Calculated properties

At the DFT (PBEsol) level, a single S adatom on Mo(100) shows a distance to the closest Mo atom at the energetically most favorable site of 2.45 Å, a z_ad − z_top(clean) at the lowest-energy site of 1.20 Å, a net atomic charge from Bader analysis at the most stable site of -0.95 e and an absolute Hirshfeld spin moment of the adatom at its most stable site of 0.00 Bohr magnetons.